Within GGA-PBE, ScCdSn in P-62m is found to have a density of states within about 0.4 eV of the Fermi level of 0.765 states/eV per atom.